First-principles data

## Cl dopant at the O site of amorphous Ga-Zn-O with cation ratio Ga:Zn = 5:1, charge -1, as a chloride ion, with two electrons trapped near it, with Cl bonded to Ga at 2.34 Å
DFT-r2SCAN results
remark: a learned potential made the glass; the ion has left its site, so it's more like an interstitial near a neutral vacancy
highest harmonic vibrational frequency of the defect atoms (host fixed): 262 cm^-1
q_Bader of that Cl: -0.68 e

## surface step Rh(hfac)* + O* → Rh* + CF3C(O)2CHC(CF3)O* on Rh(100), hfac: hexafluoroacetylacetonate
harmonic transition-state theory on RPBE//rev-vdW-DF2 results
remark: a bond is so stretched that an adsorbate may be little more than its pieces; the saddle is only one stage's, and another may be higher; the barrier may be too low, as DFT didn't follow the whole path; the barrier may be far too high, as the path may not begin at the reactant's lowest pose; DFT didn't follow the whole path
log10(k_f/s⁻¹) at 200 °C, per site at unit coverages: -2.0
log10(k_f/s⁻¹) at 300 °C, per site at unit coverages: 0.5
log10(k_f/s⁻¹) at 400 °C, per site at unit coverages: 2.2